compound & theory & remark & thermodynamic threshold (T = 0 K) [eV] \\
\hline
gas-phase dissociative electron attachment e⁻ + SeMe(NHtBu) → Se(NHtBu) + CH3⁻ & ωB97M-V//ωB97X-D3(BJ) & not checked against measurements & 2.21 \\